Simulation summary

Calculations on B2 MgTl ((001) biaxial strain, ε = +1.5%) with PET-MAD-S 1.6 (machine-learned potential) yield a lowest ω_opt(Γ) (< 0 if imaginary) of 141.4 1/cm.